Calculated properties

With r2SCAN meta-GGA, we obtain for ordered Hf0.5Ti0.5O2 [P2/c] a density of 7.26 g/cm³ and a cohesive energy of 7.28 eV/atom. Measurements on Hf0.5Ti0.5O2 (Pbcn) find a density of 7.21 g/cm³.
With r2SCAN meta-GGA, we obtain for Fe3Pb2 [R-3m] a density of 10.79 g/cm³, an energy above competing phases of 286 meV/atom, a cohesive energy of 3.64 eV/atom and a states at Fermi level of 0.60 per eV per atom.
With r2SCAN meta-GGA, we obtain for Lu5Si3 [P63/mcm] a density of 8.90 g/cm³, an energy above competing phases of -69 meV/atom, a cohesive energy of 5.20 eV/atom and a states at Fermi level of 0.46 per eV per atom. As measured, it has a density of 8.884 g/cm³ (X-ray).
With r2SCAN meta-GGA, we obtain for Ba3CrO6 [R-3] a density of 5.35 g/cm³, an energy above competing phases of 250 meV/atom and a cohesive energy of 5.07 eV/atom.
Calculations on FeGe2 [I4/mcm] with r2SCAN meta-GGA yield a density of 7.77 g/cm³, an energy above competing phases of 127 meV/atom, a cohesive energy of 4.04 eV/atom and a states at Fermi level of 0.15 per eV per atom. Experimentally, FeGe2 (I4/mcm) has a density of 7.7 g/cm³ (tetragonal).
With r2SCAN meta-GGA, we obtain for Sc2NCl [R-3m] a density of 3.87 g/cm³, an energy above competing phases of 120 meV/atom, a cohesive energy of 5.38 eV/atom and a states at Fermi level of 0.37 per eV per atom.
With r2SCAN+U, we obtain for Al2VO5 [C2/c] a density of 3.46 g/cm³ and an energy above competing phases of 321 meV/atom.
With r2SCAN meta-GGA, we obtain for Sr4Zn [I4/mmm] a density of 3.09 g/cm³, a cohesive energy of 1.79 eV/atom and a states at Fermi level of 0.92 per eV per atom.
Calculations on PrFeO3 perovskite with r2SCAN+U yield a density of 6.72 g/cm³ and an energy above competing phases of -46 meV/atom. In experiments on it, the density is 6.789 g/cm³ (perovskite, from unit-cell volume).
With r2SCAN meta-GGA, we obtain for UZrC2 [R-3m] a density of 10.25 g/cm³, an energy above competing phases of 10 meV/atom, a cohesive energy of 7.23 eV/atom and a states at Fermi level of 0.55 per eV per atom.
With r2SCAN meta-GGA, we obtain for LaGe [Pnma] a density of 6.51 g/cm³, an energy above competing phases of 14 meV/atom, a cohesive energy of 4.83 eV/atom and a states at Fermi level of 0.74 per eV per atom.
With r2SCAN meta-GGA, we obtain for MgZrN2 [I41/amd] a density of 5.21 g/cm³, an energy above competing phases of -112 meV/atom and a cohesive energy of 5.85 eV/atom.
With HSE06 hybrid DFT, we obtain for Sc4SiN3 [P63/mmc] a density of 3.96 g/cm³ and an energy above competing phases of 72 meV/atom.
Calculations on Mn2AsO2(PO4) [Pnma] with r2SCAN+U yield a density of 4.03 g/cm³ and an energy above competing phases of 55 meV/atom.
With r2SCAN meta-GGA, we obtain for cubic BaMoO3 a density of 7.01 g/cm³, an energy above competing phases of -24 meV/atom, a cohesive energy of 5.88 eV/atom and a states at Fermi level of 0.31 per eV per atom. In experiments on BaMoO3 (Pm-3m), the density is 7.08 g/cm³ (cubic perovskite, theoretical density).
Calculations on Cs2Se [Pnma] with r2SCAN meta-GGA yield a density of 4.26 g/cm³, an energy above competing phases of -170 meV/atom and a cohesive energy of 2.58 eV/atom. In the lab, Cs2Se (phase not stated) shows a density of 4.39 g/cm³ (pycnometric) and a cohesive energy of 2.85 eV per atom (heats of formation).
Calculations on Sc2Cu2In [P4/mbm] with r2SCAN+rVV10 yield a density of 6.23 g/cm³, an energy above competing phases of -35 meV/atom, a cohesive energy of 4.28 eV/atom and a states at Fermi level of 0.65 per eV per atom.
With r2SCAN+rVV10, we obtain for CaMg2Bi2 [P-3m1] a density of 5.68 g/cm³, an energy above competing phases of -94 meV/atom and a cohesive energy of 2.88 eV/atom. Experiment gives CaMg2Bi2 (P-3m1) a density of 5.8 g/cm³ (Al2CaSi2 type, direct density measurement).
Calculations on MgMoN2 [R-3m] with r2SCAN meta-GGA yield a density of 6.26 g/cm³, a cohesive energy of 5.03 eV/atom and a states at Fermi level of 0.318 per eV per atom.
Calculations on CoB [Pnma] with r2SCAN meta-GGA yield a density of 7.67 g/cm³, an energy above competing phases of -128 meV/atom, a cohesive energy of 5.75 eV/atom and a states at Fermi level of 0.11 per eV per atom. In the lab, CoB (Pnma) shows a density of 7.25 g/cm³ (single crystal, 291 K, specific gravity).
Calculations on beta-MnO2 [P42/mnm] with r2SCAN meta-GGA yield a density of 5.25 g/cm³ and a cohesive energy of 4.98 eV/atom. When MnO2 (P42/mnm) is measured, the density is 5.08 g/cm³ (tetragonal, 298 K) and the cohesive energy is 4.4716 eV per atom (tetragonal, 0 K).
With r2SCAN meta-GGA, we obtain for K4Zr5O12 [P-3m1] a density of 4.34 g/cm³, an energy above competing phases of -27 meV/atom and a cohesive energy of 6.32 eV/atom.
Calculations on Mn3NiP2 [Pmc21] with r2SCAN meta-GGA yield a density of 6.24 g/cm³, an energy above competing phases of -11 meV/atom, a cohesive energy of 4.13 eV/atom and a states at Fermi level of 0.16 per eV per atom.
Calculations on Sc2Te3 [Fddd] (treated as non-magnetic) with r2SCAN meta-GGA yield a density of 5.17 g/cm³ and a cohesive energy of 4.42 eV/atom. In experiments on Sc2Te3 (hexagonal), the density is 5.29 g/cm³ (298 K). In experiments on Sc2Te3 (phase not stated), the cohesive energy is 4.38 eV per atom (heats of formation).
With r2SCAN meta-GGA, we obtain for ThMoTe2O9 [C2/c] a density of 6.19 g/cm³, an energy above competing phases of -7 meV/atom and a cohesive energy of 5.34 eV/atom.
With r2SCAN meta-GGA, we obtain for chalcopyrite CuGaS2 a density of 4.41 g/cm³, an energy above competing phases of -69 meV/atom and a cohesive energy of 3.86 eV/atom. As measured, it has a density of 4.35 g/cm³ (gallite, calculated from X-ray cell).
With SCAN, we obtain for rock-salt SrO [Fm-3m] a density of 5.06 g/cm³. Measurements on SrO (Fm-3m) find a density of 4.99 g/cm³ (cubic, single crystal, 300 K).
With r2SCAN+rVV10, we obtain for Bi3InSe6 [R3m] a density of 7.18 g/cm³, an energy above competing phases of 4 meV/atom and a cohesive energy of 3.14 eV/atom.
Calculations on Cd2PtO4 [Pbam] with r2SCAN meta-GGA yield a density of 9.37 g/cm³, an energy above competing phases of -22 meV/atom and a cohesive energy of 3.80 eV/atom.
With r2SCAN meta-GGA, we obtain for Si2BP [P-4m2] a density of 2.67 g/cm³, a cohesive energy of 4.91 eV/atom and a states at Fermi level of 0.035 per eV per atom.
Calculations on Sc5Ru4Pb [P4/mmm] with r2SCAN meta-GGA yield a density of 7.78 g/cm³, an energy above competing phases of -1 meV/atom, a cohesive energy of 5.39 eV/atom and a states at Fermi level of 0.41 per eV per atom.
Calculations on RhCu3H [Imma] with r2SCAN meta-GGA yield a density of 9.53 g/cm³, an energy above competing phases of -6 meV/atom, a cohesive energy of 3.91 eV/atom and a states at Fermi level of 0.44 per eV per atom.